Simulation summary

wet-chemical oxidation by aqueous H<sub>2</sub>O<sub>2</sub> of the Si-Si bond of SiH<sub>2</sub>-Si on a Si(100)-like edge of a 10-atom Si cage cluster passivated with H, 3 additional explicit water molecules, 1 M etchant, stepwise oxidation | PBE0-D3(BJ)/SMD//B3LYP-D4 (remark: this method missed its lab check; in ωB97M-V/SMD it lies below a neighboring minimum, so is no barrier from that side) | ΔG‡(TS1) relative to separated reactants (Si–O formation + 2 H transfers, 25 °C): 96.4 kJ/mol
H<sub>3</sub>PO<sub>4</sub>-promoted aqueous Si–Br hydrolysis in Si(SiH<sub>3</sub>)<sub>3</sub>–Br (a model cluster for Si after halogen etching), 3 additional explicit H₂O, etchant at 1 mol L⁻¹, associative reaction path | r2SCAN-D4/SMD//B3LYP-D4 (remark: this method missed its lab check; no saddle was found, so a constrained structure stands in for it) | relative Gibbs energy of TS1 (Si-O formation, 25 °C, separated reactants taken as zero): 42.1 kJ/mol
breaking of the Si–O bond by an aqueous OH⁻ ion in a SiF<sub>3</sub>-OSi(NH<sub>2</sub>)<sub>3</sub> cluster representing silicon oxynitride, 3 additional explicit H₂O, etchant at 1 mol L⁻¹, associative reaction path | PBE0-D3(BJ)/SMD//B3LYP-D4 (remark: this method missed its lab check; no saddle was found, so a constrained structure stands in for it) | relative Gibbs energy of TS1 (Si-O formation, 25 °C, separated reactants taken as zero): 39.9 kJ/mol
the aqueous cleavage of the Si-Br bond of SiH(SiH3)2-Br (a cluster model of silicon after a halogen's etch) by acid hydrolysis with H3O⁺, 3 further explicit waters, etchant at 1 mol/L, associative path | r2SCAN-D4/SMD//B3LYP-D4 (remark: this method missed its lab check; no saddle was found, so a constrained structure stands in for it; probably too high, as the hydronium must stay beside the bond) | relative Gibbs energy of TS1 (Si-O formation, 25 °C, separated reactants taken as zero): 55.9 kJ/mol
Ge–Ge bond cleavage in GeH<sub>2</sub>(GeH<sub>3</sub>)-GeH<sub>3</sub> (Ge cluster model) by H2O, assisted by NH<sub>3</sub>, in aqueous solution, explicit solvation by 3 extra waters, 1 molar etchant, direct channel, not via an adduct | LC-ωPBE-D3(BJ)/SMD//B3LYP-D4 (remark: this method missed its lab check; no saddle was found, so a constrained structure stands in for it) | relative Gibbs free energy of transition state 1 at 25 °C (Ge–O bond making, Ge–Ge bond breaking and H transfer, separated reactants = 0): 139.9 kJ/mol
the aqueous oxidation of the Ge-H bond of Ge(SiH3)F2-H (a cluster model of SiGe) by HO2⁻, 3 further explicit waters, etchant at 1 mol/L, multistep oxidation | PBE0-D3(BJ)/SMD//B3LYP-D4 (remark: this method missed its lab check; no saddle was found, so a constrained structure stands in for it) | relative Gibbs energy of TS1 (Ge-O formation, 25 °C, separated reactants taken as zero): 17.1 kJ/mol
cleavage of the Ge-H bond in GeH(GeH<sub>3</sub>)<sub>2</sub>-H (Ge cluster model) by aqueous OH⁻, explicit solvation by 4 extra waters, 1 molar etchant, direct channel, not via an adduct | LC-ωPBE-D3(BJ)/SMD//B3LYP-D4 (remark: this method missed its lab check; no saddle was found, so a constrained structure stands in for it) | Gibbs free energy of the first transition state (Ge-O bond formation and Ge-H bond cleavage) relative to the separated reactants at 25 °C: 123.8 kJ/mol
Si-O bond scission in Si(OSiH<sub>3</sub>)<sub>2</sub>(CH<sub>3</sub>)-OSiH<sub>3</sub> (low-k SiCOH cluster model) by aqueous HF<sub>2</sub>⁻ in the presence of NH<sub>4</sub>⁺, 1 M pre-complexed etchant, +3 explicit H2O, associative route | ωB97M-V/SMD//B3LYP-D4 (remark: this method missed its lab check; in ωB97M-V/SMD it lies below a neighboring minimum, so is no barrier from that side) | relative Gibbs energy of TS1 (Si-F formation, 25 °C, separated reactants taken as zero): 62.3 kJ/mol | ΔG<sub>TS2</sub> (Si-O breaking + H transfer, T = 25 °C, relative to the free reactants): 62.9 kJ/mol